According to PBEsol on HSE06 geometries, Co on Mg's site in MgO (space group Fm-3m) (charge 0, spin 3/2, about D2h symmetry, nucleus: Co with 6 O at 2.12 to 2.13 Å, part of the defect and with the most spin) (remark: transition-metal guests' couplings missed their lab check; a mean over unlike nuclei or directions; another electronic state than HSE06's; the orbital term is left out, and may be large) has an A_iso(⁵⁹Co) of -140 MHz and a b(⁵⁹Co) (defined by A∥ = a + 2b) of -20.2 MHz.
At the PBEsol on HSE06 geometries level, Co on Ga's site in zinc-blende GaAs (space group F-43m) (charge -1, spin 3/2, about Td symmetry, nucleus: Co with 4 As at 2.42 Å, part of the defect and with the most spin) (remark: transition-metal guests' couplings missed their lab check; the orbital term is left out, and may be large) shows an A_iso(⁵⁹Co) of -52.7 MHz and a b(⁵⁹Co) (defined by A∥ = a + 2b) of 0.00 MHz.
At the PBEsol on HSE06 geometries level, substitutional Co on the Si site in disilicon dinitride oxide (space group Cmc21, No. 36) (charge 0, spin 5/2, about C1 symmetry, nucleus: Co with 1 O at 1.78 Å and 3 N at 1.81 to 1.84 Å, part of the defect and with the most spin) (remark: transition-metal guests' couplings missed their lab check; the orbital term is left out, and may be large) shows an A_iso(⁵⁹Co) of -90.9 MHz and a b(⁵⁹Co) (defined by A∥ = a + 2b) of -2.57 MHz.